At the MACE-MPA-0 (machine-learned potential) level, tetragonal Ru5V4Sc (P4/mmm, tetragonal) shows a lowest zone-centre optic mode frequency (negative when imaginary) of 61.93 cm-1. At the EAM (force field) level, tetragonal AgNiZr4 (P4/mcc, tetragonal) shows a lowest zone-centre optic mode frequency (negative when imaginary) of 69.82 cm-1. At the MACE-MPA-0+D3(BJ) (machine-learned potential) level, monoclinic AlInCl6 (C2, monoclinic) shows a lowest zone-centre optic mode frequency (negative when imaginary) of 79.72 cm-1. At the GGA-PBEsol level, Rb2NaRhBr6 (P-3m1) shows a lowest zone-centre optic mode frequency (negative when imaginary) of 19.87 cm-1. According to MEAM (force field), trigonal CoFe4Mn (P3m1, trigonal) has a lowest zone-centre optic mode frequency (negative when imaginary) of 58.05 cm-1. At the GGA-PBEsol level, Na2Pb2S3 (C2/m) shows a lowest zone-centre optic mode frequency (negative when imaginary) of 45.05 cm-1. According to MACE-MPA-0 (machine-learned potential), monoclinic NbCaBa2O6 (C2/m, monoclinic) has a lowest zone-centre optic mode frequency (negative when imaginary) of 22.35 cm-1. At the GGA-PBEsol level, Sr2PtSn6 (P-3m1) shows a lowest zone-centre optic mode frequency (negative when imaginary) of 31.77 cm-1. According to MACE-MPA-0 (machine-learned potential), NiAuSnSb (P3m1) has a lowest zone-centre optic mode frequency (negative when imaginary) of 71.42 cm-1. At the GGA-PBEsol level, tetragonal Ni2LaGeSb (P4/nmm, tetragonal) shows a lowest zone-centre optic mode frequency (negative when imaginary) of 34.78 cm-1. According to GGA-PBEsol, tetragonal Ru2W (I41/amd, tetragonal) has a lowest zone-centre optic mode frequency (negative when imaginary) of 67.51 cm-1. According to GGA-PBEsol, BaIrPtO6 (P312) (remark: doubtful) has a lowest zone-centre optic mode frequency (negative when imaginary) of 85.51 cm-1.